First-principles data

At the DFT-LDA level, polar Pca2₁ HfO2 containing Mg on 3.12% of cation sites together with compensating O-site vacancies on 1.56% of O sites ((001)-oriented film at 0% epitaxial strain, biaxial, one Hf31MgO63 special quasirandom structure, uniform switching through the Pbcm phase, oxygen ions passing through the cation planes) (remark: the same calculation in r2SCAN+rVV10 missed its lab check; real films switch at far lower fields) shows an intrinsic coercive field from the path's steepest slope (forward) of 18.3 MV/cm and an intrinsic coercive field from the path's steepest slope (backward) of 18.2 MV/cm.
According to r²SCAN, Mg-doped wurtzite ZnO with Mg on 33.3% of cation sites (biaxially strained (-2%) (0001) film, single Zn32Mg16O48 SQS, coherent polarization reversal through the layered hexagonal phase) (remark: the same calculation in r2SCAN+rVV10 missed its lab check; real films switch at far lower fields) has an intrinsic coercive field from the path's steepest slope (forward) of 37.4 MV/cm and an intrinsic coercive field from the path's steepest slope (backward) of 36.8 MV/cm.
According to GGA-PBEsol, the ferroelectric orthorhombic phase of ZrO2 with 6.25% Ce on cation sites, the dopants filling neighbouring cation layers perpendicular to [010] one after another (Zr30Ce2O64 cell at zero stress, coherent polarization reversal along the Pbcm pathway, O ions moving across the cation planes) (remark: the same calculation in r2SCAN+rVV10 missed its lab check; real films switch at far lower fields) has an intrinsic coercive field from the path's steepest slope (forward) of 14.1 MV/cm and an intrinsic coercive field from the path's steepest slope (backward) of 14.0 MV/cm.
According to GGA-PBEsol, HfO2 in the polar orthorhombic Pca2_1 phase ((011)-oriented film under 0% epitaxial (biaxial) strain, coherent polarization switching through the tetragonal phase) (remark: the same calculation in r2SCAN+rVV10 missed its lab check; real films switch at far lower fields) has an intrinsic coercive field from the path's steepest slope (forward) of 17.9 MV/cm and an intrinsic coercive field from the path's steepest slope (backward) of 17.8 MV/cm.
According to GGA-PBEsol, Ga-doped wurtzite Al0.75Sc0.25N with Ga on 8.33% of cation sites (biaxially strained (-1%) (0001) film, single Al32Sc12Ga4N48 SQS, coherent polarization reversal through the layered hexagonal phase) (remark: the same calculation in r2SCAN+rVV10 missed its lab check; real films switch at far lower fields) has an intrinsic coercive field from the path's steepest slope (forward) of 29.0 MV/cm and an intrinsic coercive field from the path's steepest slope (backward) of 28.7 MV/cm.
At the r2SCAN+rVV10 level, polar o-phase HfO2 with Ce on 12.5% of cation sites, the dopants occupying neighbouring cation planes one after another, perpendicular to the Pca2_1 c axis (Hf28Ce4O64 cell at zero stress, coherent polarization reversal in which polar layers become spacers and vice versa) (remark: this method missed its lab check; another path to the same state is lower; real films switch at far lower fields) shows an intrinsic coercive field from the path's steepest slope (forward) of 14.2 MV/cm and an intrinsic coercive field from the path's steepest slope (backward) of 14.3 MV/cm.
According to r2SCAN+rVV10, wurtzite Al0.67Sc0.33N with 6.25% Ca on the cation sublattice compensated by V_N on 2.08% of N sites (zero stress, single Al29Sc16Ca3N47 SQS, homogeneous polarization switching via the nonpolar h-BN-like phase) (remark: this method missed its lab check; real films switch at far lower fields) has an intrinsic coercive field from the path's steepest slope (forward) of 13.7 MV/cm and an intrinsic coercive field from the path's steepest slope (backward) of 9.1 MV/cm.
According to GGA-PBEsol, polar Pca2₁ ZrO2 containing Sr on 3.12% of cation sites together with compensating O-site vacancies on 1.56% of O sites (ε = +3% (biaxial), (111) film, Zr31SrO63 SQS supercell, uniform P reversal, spacer and polar layers trading places) (remark: the same calculation in r2SCAN+rVV10 missed its lab check; real films switch at far lower fields) has an intrinsic coercive field from the path's steepest slope (forward) of 5.8 MV/cm and an intrinsic coercive field from the path's steepest slope (backward) of 4.5 MV/cm.
According to DFT-LDA, Pca2_1 HfO2:(Al,Ce) with 12.5% Al and 6.25% Ce on the cation sublattice and 3.12% charge-compensating V_O on the O sublattice (fully relaxed, one Hf26Al4Ce2O62 SQS, uniform shift-across (SA) switching path through Pbcm, O passing through the cation planes) (remark: the same calculation in r2SCAN+rVV10 missed its lab check; real films switch at far lower fields) has an intrinsic coercive field from the path's steepest slope (forward) of 17.5 MV/cm and an intrinsic coercive field from the path's steepest slope (backward) of 17.1 MV/cm.
According to DFT-LDA, Pca2_1 HfO2:(Y,Ti) with 6.25% Y and 3.12% Ti on the cation sublattice and 1.56% charge-compensating V_O on the O sublattice (fully relaxed, one Hf29Y2TiO63 SQS, uniform shift-across (SA) switching path through Pbcm, O passing through the cation planes) (remark: the same calculation in r2SCAN+rVV10 missed its lab check; real films switch at far lower fields) has an intrinsic coercive field from the path's steepest slope (forward) of 18.4 MV/cm and an intrinsic coercive field from the path's steepest slope (backward) of 19.3 MV/cm.
According to DFT-LDA, indium-doped wurtzite AlN, 8.33% of cation sites, column-ordered along the c direction (unstressed, Al44In4N48 simulation cell, collective (uniform) polarization switching through a layered hexagonal intermediate structure) (remark: the same calculation in r2SCAN+rVV10 missed its lab check; real films switch at far lower fields) has an intrinsic coercive field from the path's steepest slope (forward) of 33.0 MV/cm and an intrinsic coercive field from the path's steepest slope (backward) of 33.0 MV/cm.
At the GGA-PBEsol level, wurtzite ZnO with Na on 16.7% of the cation sites and Al on 16.7% of the cation sites (stress-free, one quasi-random Zn32Na8Al8O48 cell, uniform polarization reversal through the layered hexagonal structure) (remark: the same calculation in r2SCAN+rVV10 missed its lab check; real films switch at far lower fields) shows an intrinsic coercive field from the path's steepest slope (forward) of 16.3 MV/cm and an intrinsic coercive field from the path's steepest slope (backward) of 17.0 MV/cm.
At the r²SCAN level, Ga-doped wurtzite Al0.67Sc0.33N with Ga on 8.33% of cation sites (biaxially strained (-3%) (0001) film, single Al28Sc16Ga4N48 SQS, coherent polarization reversal through the layered hexagonal phase) (remark: the same calculation in r2SCAN+rVV10 missed its lab check; real films switch at far lower fields) shows an intrinsic coercive field from the path's steepest slope (forward) of 36.8 MV/cm and an intrinsic coercive field from the path's steepest slope (backward) of 37.3 MV/cm.
According to DFT-LDA, polar orthorhombic (Pca21) HfO2 with Ce on 6.25% of the cation sites ((111) film at -3% biaxial strain, one quasi-random Hf30Ce2O64 cell, uniform polarization reversal through the tetragonal structure) (remark: the same calculation in r2SCAN+rVV10 missed its lab check; real films switch at far lower fields) has an intrinsic coercive field from the path's steepest slope (forward) of 10.2 MV/cm and an intrinsic coercive field from the path's steepest slope (backward) of 10.3 MV/cm.
According to GGA-PBEsol, La,Ta-codoped polar orthorhombic HfO2 (Pca2₁) with 12.5% La and 12.5% Ta on the cation sites (all stresses relaxed to zero, one SQS model Hf24La4Ta4O64, homogeneous (not domain-wall) switching with polar and spacer layers swapped) (remark: the same calculation in r2SCAN+rVV10 missed its lab check; the polar phase is strongly distorted; real films switch at far lower fields) has an intrinsic coercive field from the path's steepest slope (forward) of 6.1 MV/cm and an intrinsic coercive field from the path's steepest slope (backward) of 8.0 MV/cm.
At the r2SCAN+rVV10 level, wurtzite-structure ZnO containing 8.33 at.% lithium and 8.33 at.% indium relative to total cations (zero stress, single Zn40Li4In4O48 SQS, homogeneous polarization switching via the nonpolar h-BN-like phase) (remark: this method missed its lab check; real films switch at far lower fields) shows an intrinsic coercive field from the path's steepest slope (forward) of 11.1 MV/cm and an intrinsic coercive field from the path's steepest slope (backward) of 10.1 MV/cm.